Simulation summary

In₄TeSe₂S (P3m1) by DFT (LDA) -> calculated energy of the lowest unoccupied state relative to the highest occupied state 0.175 eV
MgCdZnO3 (P3m1), neutral O vacancy (next to 3 Mg and 1 Zn), 36-atom cell by DFT (LDA) -> calculated energy of the lowest unoccupied state relative to the highest occupied state 0.000 eV
CdInAlO₄ (R3m), chlorine substituting for oxygen (Cl_O) (site 2 of 4), with 25% chlorine and +1.5% equibiaxial strain parallel to (0001) in the ordered crystal's frame by DFT (LDA) -> calculated energy of the lowest unoccupied state relative to the highest occupied state 0.000 eV
ordered In₀.₅Ga₀.₅As (Cm), sulfur substituting for arsenic (S_As) (site 6 of 6), 8.33% S-doped by PBE+D3(BJ) -> calculated energy of the lowest unoccupied state relative to the highest occupied state 0.000 eV
H₂CdO₂, phosphorus substituting for oxygen (P_O) in a sheet, 25% P-doped by DFT-HSE06 (remark: doubtful: the step to a band edge, which was taken from another method's bands, may not hold here) -> calculated energy of the lowest unoccupied state relative to the highest occupied state 0.000 eV
ordered MoS₀.₂₅Te₁.₇₅ (P3m1), neutral molybdenum monovacancy (V_Mo) (site 4 of 4), 36-atom supercell by DFT (LDA) -> calculated energy of the lowest unoccupied state relative to the highest occupied state 0.000 eV
Pb3SnS4 (P4/mmm) by MS2 -> calculated energy of the lowest unoccupied state relative to the highest occupied state 0.018 eV
WMoS₂Te₂ (P6̄m2), neutral antisite molybdenum on the tellurium sublattice (Mo_Te), biaxially strained by -1.6% in the (0001) plane (ordered-cell indices), supercell of 24 atoms by DFT-PBE -> calculated energy of the lowest unoccupied state relative to the highest occupied state 0.000 eV